DFT results

1. reaction Ru(C6H6)(tmm)(g) + 10 HCOOH(g) → Ru(s) + 20 CO(g) + 16 H2(g), tmm: trimethylenemethane: r2SCAN+rVV10//rev-vdW-DF2 (remark: this method missed its lab check, putting depositions too far uphill) electronic reaction energy 25.25 eV, reaction free energy with each gas at 1 bar (200 °C) 4.47 eV, reaction free energy with each gas at 1 bar (300 °C) 1.01 eV, reaction free energy with each gas at 1 bar (400 °C) -2.48 eV
2. reaction Ir(C2H4)2Cp(g) + 1/4 CH3OH(g) → Ir(s) + CpH(g) + 2 C2H4(g) + 1/4 CO(g): RPBE//rev-vdW-DF2 (remark: this method missed its lab check, putting depositions too far uphill) electronic reaction energy 0.02 eV, reaction free energy with each gas at 1 bar (200 °C) -1.64 eV, reaction free energy with each gas at 1 bar (300 °C) -1.96 eV, reaction free energy with each gas at 1 bar (400 °C) -2.27 eV
3. reaction Rh(acac)3(g) + 3/2 Si2H6(g) → Rh(s) + 3 SiH3OC(CH3)(CHC(CH3)(O))(g), acac: acetylacetonate: rev-vdW-DF2 (remark: this method missed its lab check, putting depositions too far uphill) electronic reaction energy -1.44 eV, reaction free energy with each gas at 1 bar (200 °C) -2.00 eV, reaction free energy with each gas at 1 bar (300 °C) -2.12 eV, reaction free energy with each gas at 1 bar (400 °C) -2.23 eV
4. reaction MoO2(acac)2(g) + 4/3 AlH3(N(CH3)3)(g) → Mo(s) + 4/3 AlH2(acac)(g) + 4/3 N(CH3)3(g) + 10/3 CO(g) + 3 H2(g), acac: acetylacetonate: RPBE//rev-vdW-DF2 (remark: this method missed its lab check, putting depositions too far uphill) electronic reaction energy 3.43 eV, reaction free energy with each gas at 1 bar (200 °C) -1.91 eV, reaction free energy with each gas at 1 bar (300 °C) -2.85 eV, reaction free energy with each gas at 1 bar (400 °C) -3.80 eV
5. reaction Ti(N(CH3)2)4(g) + 4 SiH3Cl(g) → TiSi2(s) + 4 CH3NCH2(g) + 2 SiCl2(g) + 8 H2(g): optB88-vdW//rev-vdW-DF2 (remark: this method missed its lab check, putting depositions too far uphill) electronic reaction energy 7.69 eV, reaction free energy with each gas at 1 bar (200 °C) 1.20 eV, reaction free energy with each gas at 1 bar (300 °C) 0.04 eV, reaction free energy with each gas at 1 bar (400 °C) -1.12 eV